DFT results

With r2SCAN+U, we obtain for manganocolumbite (manganese niobate) a ΔEf of -2.86 eV atom⁻¹. With strained cells' stresses (r2SCAN+rVV10), we obtain for monoclinic Tl4Si2Te5Se (P2_1) (temperature: 600, bands: hse06, carriers: electrons, doping: 19) a longitudinal elastic constant supplied to AMSET of 32 GPa. As measured, TiO2 (phase not stated) has a cohesive energy of 1913 kJ/mol, or 6.609 eV per atom (atomisation enthalpy at 298 K). As measured, TiO2 (rutile, P42/mnm) has a density of 4.25 g/cm³ (synthetic). With DFT (r2SCAN), we obtain for TiO2 (C2/m) a calculated density of 3.53 g/cc, an energy relative to competing phases of 31 meV/atom and an E_coh per atom of 6.75 eV atom⁻¹. Calculations on A15 SnTa3 with DFT (r2SCAN) yield a shear elastic modulus of 38 GPa and a Young's modulus (Y) of 106 GPa.